Calculated properties

crystal  case  theory  remark  mean Born effective charge of Ba along a [e]  mean Born effective charge of Ba along b [e]  mean Born effective charge of Ba along c [e]  mean Born effective charge of Zr along a [e]  mean Born effective charge of Zr along b [e]  mean Born effective charge of Zr along c [e]
BaZrO3 perovskite with 1 W on Zr sites and 1 barium vacancy per 8 f.u.  lowest-energy configuration found, zero stress, space group R3m, pseudocubic axes with a ≤ b ≤ c  PBEsol on r²SCAN+rVV10 geometries  not checked against measurements  2.73  2.73  2.73  6.21  6.21  6.21